formula & space group & system & method & remark & result \\
\hline
cubic IrAl & Pm-3m & isolated [111] nanowire with a diameter of 0.57 nm, made, 10-atom Al5Ir5 repeat unit, axial transport at 300 K & PBEsol + non-self-consistent spin-orbit coupling on rescaled r2SCAN geometries & not checked against measurements; very sensitive to the Fermi level & ballistic conductance 1.48 G₀; ballistic conductance per cross-sectional area 0.443 ×10¹⁵ S/m²; ratio to the bulk's ballistic conductance per area 1.43; ratio to the bulk's conductivity (at the same constant relaxation time) 0.411 \\
tetragonal NbP & I41md & isolated [110] nanowire with a diameter of 0.66 nm, made, 10-atom Nb5P5 repeat unit, axial transport at 300 K & PBEsol on rescaled r2SCAN geometries & not checked against measurements; partly reconstructed from the ideal cut & ballistic conductance 3.33 G₀; ballistic conductance per cross-sectional area 0.773 ×10¹⁵ S/m²; ratio to the bulk's ballistic conductance per area 10.7; ratio to the bulk's conductivity (at the same constant relaxation time) 10.3 \\
cubic Mo3Si & Pm-3n & isolated [111] nanowire with a diameter of 0.42 nm, made, 8-atom Mo6Si2 repeat unit, axial transport at 300 K & PBEsol on rescaled r2SCAN geometries & not checked against measurements; partly reconstructed from the ideal cut & ballistic conductance (Fermi level shifted by -0.2 eV) 0.118 G₀; ballistic conductance (Fermi level shifted by -0.1 eV) 0.0028 G₀; ballistic conductance (Fermi level shifted by +0.1 eV) 0.0048 G₀; ballistic conductance (Fermi level shifted by +0.2 eV) 0.189 G₀ \\
cubic Rh & Fm-3m & isolated [111] nanowire with a diameter of 0.56 nm, made, 12-atom repeat unit, axial transport at 300 K & RPBE on rescaled r2SCAN geometries & not checked against measurements; a lower magnetic state may have been missed & ballistic conductance (Fermi level shifted by -0.2 eV) 4.39 G₀; ballistic conductance (Fermi level shifted by -0.1 eV) 3.10 G₀; ballistic conductance (Fermi level shifted by +0.1 eV) 3.10 G₀; ballistic conductance (Fermi level shifted by +0.2 eV) 2.91 G₀ \\
cubic CoAl & Pm-3m & isolated [100] nanowire with a diameter of 1.74 nm, made, 60-atom Al30Co30 repeat unit, axial transport at 300 K & PBEsol & not checked against measurements; the k-mesh may miscount a channel & ballistic conductance (Fermi level shifted by -0.2 eV) 22.3 G₀; ballistic conductance (Fermi level shifted by -0.1 eV) 18.9 G₀; ballistic conductance (Fermi level shifted by +0.1 eV) 18.0 G₀; ballistic conductance (Fermi level shifted by +0.2 eV) 18.3 G₀ \\
TaP & I41md & free-standing 0.65 nm diameter [110] nanowire, 10 atoms per repeat, as Ta5P5, 300 K, current along the wire & PBEsol + non-self-consistent spin-orbit coupling on rescaled r2SCAN geometries & not checked against measurements; partly reconstructed from the ideal cut & ballistic conductance (Fermi level shifted by -0.2 eV) 3.90 G₀; ballistic conductance (Fermi level shifted by -0.1 eV) 3.93 G₀; ballistic conductance (Fermi level shifted by +0.1 eV) 2.77 G₀; ballistic conductance (Fermi level shifted by +0.2 eV) 2.12 G₀ \\
tetragonal CuAl2 & I4/mcm & isolated [001] nanowire with a diameter of 1.35 nm, made, 48-atom Al32Cu16 repeat unit, axial transport at 300 K & r²SCAN & not checked against measurements; partly reconstructed from the ideal cut & ballistic conductance (Fermi level shifted by -0.2 eV) 6.13 G₀; ballistic conductance (Fermi level shifted by -0.1 eV) 7.88 G₀; ballistic conductance (Fermi level shifted by +0.1 eV) 7.02 G₀; ballistic conductance (Fermi level shifted by +0.2 eV) 7.61 G₀ \\
orthorhombic NiSi & Pnma & isolated [001] nanowire with a diameter of 1.07 nm, made, 42-atom Ni21Si21 repeat unit, axial transport at 300 K & PBEsol on rescaled r2SCAN geometries & not checked against measurements; partly reconstructed from the ideal cut & ballistic conductance 3.96 G₀; ballistic conductance per cross-sectional area 0.344 ×10¹⁵ S/m²; ratio to the bulk's ballistic conductance per area 0.672; ratio to the bulk's conductivity (at the same constant relaxation time) 0.211 \\
Ru & P63/mmc & free-standing 0.49 nm diameter [0001] nanowire, 6 atoms per repeat, 300 K, current along the wire & PBEsol on rescaled r2SCAN geometries & not checked against measurements & ballistic conductance (Fermi level shifted by -0.2 eV) 4.57 G₀; ballistic conductance (Fermi level shifted by -0.1 eV) 4.00 G₀; ballistic conductance (Fermi level shifted by +0.1 eV) 3.99 G₀; ballistic conductance (Fermi level shifted by +0.2 eV) 3.99 G₀ \\
cubic Al & Fm-3m & isolated [110] nanowire with a diameter of 1.47 nm, made, 30-atom repeat unit, axial transport at 300 K & RPBE on rescaled r2SCAN geometries & not checked against measurements & ballistic conductance (Fermi level shifted by -0.2 eV) 34.0 G₀; ballistic conductance (Fermi level shifted by -0.1 eV) 26.7 G₀; ballistic conductance (Fermi level shifted by +0.1 eV) 23.6 G₀; ballistic conductance (Fermi level shifted by +0.2 eV) 26.8 G₀ \\
cubic Cu & Fm-3m & isolated [110] nanowire with a diameter of 1.15 nm, made, 23-atom repeat unit, axial transport at 300 K & RPBE on rescaled r2SCAN geometries & not checked against measurements & ballistic conductance (Fermi level shifted by -0.2 eV) 16.5 G₀; ballistic conductance (Fermi level shifted by -0.1 eV) 15.2 G₀; ballistic conductance (Fermi level shifted by +0.1 eV) 15.8 G₀; ballistic conductance (Fermi level shifted by +0.2 eV) 15.4 G₀ \\
cubic Pt & Fm-3m & isolated [110] nanowire with a diameter of 0.64 nm, made, 6-atom repeat unit, axial transport at 300 K & r2SCAN on rescaled PBEsol geometries & not checked against measurements & ballistic conductance 5.63 G₀; ballistic conductance per cross-sectional area 1.32 ×10¹⁵ S/m²; ratio to the bulk's ballistic conductance per area 0.650; ratio to the bulk's conductivity (at the same constant relaxation time) 0.663; share of the ballistic conductance in the majority spin channel 46 % \\